Computed values

| Compound | Case | Method | Remark | Result |
|---|---|---|---|---|
| layered hexagonal (held flat) AlN with Mg on 4.17% of the cation sites and V on 2.08% of the cation sites | stress-free, one quasi-random Al45Mg2VN48 cell | r2SCAN+rVV10 | not checked against measurements | lattice constant a 3.300 Å; cell parameter c 4.146 Å |
| SiCl3CH2CHCH2 adsorbed at the Si-terminated (011) face of MnP-structured RhSi, with axes b < a < c | - | rev-vdW-DF2 | this method missed its lab check on binding energies | harmonic free energy of adsorption at 10 Pa and 200 °C 0.41 eV; harmonic free energy of adsorption at 10 Pa and 300 °C 0.72 eV; harmonic free energy of adsorption at 10 Pa and 400 °C 1.03 eV |
| polar orthorhombic (Pca21) Hf0.5Zr0.5O2 with Yb on 6.25% of the cation sites and compensating vacancies on 1.56% of the O sites | no applied stress, one quasirandom Hf15Zr15Yb2O63 supercell, lowest-energy route found for polarity inversion of 32 f.u., path unconstrained | HSE06 on r2SCAN+rVV10 geometries | 4f levels left out | theoretical band gap (at the transition state) 5.4 eV |
| aqueous conversion of [Ti(C2H4NO2)(OH)3(H2O)] (distorted octahedral, singlet, ligand bound by 1 O on N and 1 carbonyl O, protonated at amide N) to [Ti(C2H4NO2)(OH)3] (trigonal bipyramidal, singlet, ligand bound by 1 O on N and 1 carbonyl O, protonated at amide N) | balanced by liquid water; ligand, in any protonation state: acetohydroxamate | r2SCAN-D4/SMD//B3LYP-D4 with no outer waters | not checked against measurements | standard free energy change ΔG° at 25 °C -0.8 kJ/mol |
| non-crystalline In-Ga oxide of metal composition In:Ga = 1:2 | In atom (neighbours O at 2.05, 2.05, 2.07 and 2.16 Å; nearest metal Ga at 3.15 Å; 2.72 Å from the defect) at an O vacancy (charge +1; the missing O was bonded to 2 In and 1 Ga; nearest metals Ga at 1.9 Å, In at 2.7 Å, Ga at 3.0 Å, Ga at 3.2 Å and In at 3.2 Å) | LAK on r2SCAN geometries | not checked against measurements; a learned potential made the glass; it may ionize in a larger cell; the isotropic part lacks core polarization; this form is never the stable one in HSE06 | a_iso(¹¹⁵In) 38.4 MHz; ¹¹⁵In HFCC (smallest-magnitude principal component) 37.5 MHz; second-strongest principal hyperfine coupling to the indium-115 nucleus 37.9 MHz; principal hyperfine parameter Aii of ¹¹⁵In (largest in magnitude) 39.9 MHz |
| one Cu atom on substrate-free monolayer 1H-WS2 with one vacant W site | - | HSE06+rVV10 on r2SCAN+rVV10 geometries | not checked against measurements; leaving the opening costs more | trans-sheet penetration energy barrier measured from the as-landed position 0.06 eV |
| post-reaction complex of the ligand exchange Ga(C2H5)3 + AlCl3 → Ga(C2H5)2Cl + Al(C2H5)Cl2 in the gas phase | spin multiplicity 1 | ωB97X-D3(BJ) | - | Ga–C distance (bond broken in the reaction) 4.75 Å; MBO(Ga–C) for the bond broken during the reaction 0.00; Al–Cl distance (bond broken in the reaction) 2.25 Å; MBO(Al–Cl) for the bond broken during the reaction 0.73; Ga–Cl distance (bond formed in the reaction) 2.40 Å; Mayer bond order of the Ga–Cl bond formed in the reaction 0.46 |
| substrate-free ZrO2 film with a thickness of 8 cation layers, cut parallel to the (011) plane of the polar Pca21 crystal | polar axis along c, each face with 1 × (2 N substituted for 3 O) per 38 Å² surface cell | r2SCAN+rVV10 | not checked against measurements; it may have no barrier to the lower form; only metastable | cation interlayer relaxation Δd_1,2 vs. bulk (counted from the P+ surface) -22.2 %; cation interlayer relaxation Δd_2,3 vs. bulk (counted from the P+ surface) 6.8 %; cation interlayer relaxation Δd_3,4 vs. bulk (counted from the P+ surface) 6.0 %; cation interlayer relaxation Δd_4,5 vs. bulk (counted from the P+ surface) -5.4 %; cation interlayer relaxation Δd_5,6 vs. bulk (counted from the P+ surface) 4.1 %; cation interlayer relaxation Δd_6,7 vs. bulk (counted from the P+ surface) -3.1 % |